Computed values

1. Ga hopping along Ge(for Si³⁺)-O-Si⁴⁺ at a Si(001)/SiO2 interface, model B (across 25: Si-O-Si 153°): PET-MAD (a learned potential) energy change in the hop 0.412 eV, migration barrier 0.98 eV
2. Sn-for-Si substitution at plane 3, site 3 (4-fold coordinated by Si) in a-Co0.50Si0.50-on-Si contact sample 2: r²SCAN volume added by the dopant 7.16 Å³, energy left once the dopant is taken out -4e-05 eV, volume change left once the dopant is taken out, in size 0.0055 Å³
3. Σ11(113) grain boundary in copper, modeled in a 4-fold cell with carbon both occupying interstice 2 and replacing the host atom at the large-volume site: PET-MAD (a learned potential, grain ang: 16, relaxed ang: 12) segregation energy per defect -0.673 eV, boundary energy -0.164 J/m², excess volume 0.442 Å
4. atomic oxygen on the Mo monolayer supported on Ir/W(110) at a strain of -4.5%: PET-MAD (a learned potential) O adsorption energy at 1/4 ML -5.27 eV, O adsorption energy from 1/4 to 1/2 ML -4.82 eV, O adsorption energy from 1/2 to 1 ML -4.11 eV, upright O vibration at 1/4 ML 498 cm⁻¹
5. substitutional Sn on Si site 3 (1 Ti and 4 Si neighbors) in layer 2 of the a-Ti0.62Si0.38/Si interface (sample 1): a tunnelling model on r2SCAN (VASP, relaxed) log10 of the contact resistivity in Ω cm² -9.22
6. substitutional P on Ge site 6 (3 Ti, 1 Ge and 2 Si neighbors) in the amorphous Ti0.33(Si,Ge)0.67 contact film on Si0.5Ge0.5 (sample 3): PET-MAD (a learned potential, unrelaxed) segregation energy from the bulk -0.458 eV
7. Σ3 twist (110) grain boundary in Mo with S in hole 1 and S for its roomy atom and its tight atom taken out: PET-MAD (a learned potential) segregation energy per defect -1.66 eV, boundary energy -1.12 J/m², excess volume 1.22 Å
8. O2 on Os(0001), with oxygen at 3/4 ML: the mean of r2SCAN and BEEF-vdW O2 dissociation barrier 0.52 eV, O2 dissociative adsorption energy -2.37 eV